Simulation summary

Q: What does mBEEF give for NiAlSn in No. 216 (constrained to the NiAlGe lattice)?
A: The net spin moment is 0.00 μB per atom.

Q: What does DFT-PBEsol give for inverse Heusler Mn2CoSi?
A: The net spin moment is 0.75 μB per atom.

Task: estimate the rMS-RPBEl result for CaCo3CuB in No. 191 ((0001) plane strained biaxially by +1.5%).
Answer: net spin moment 0.46 μB per atom

Q: What does vdW-DF-C09 give for Fe3Mn2Ni in No. 12 (under 9 GPa pressure)?
A: The net spin moment is 0.08 μB per atom.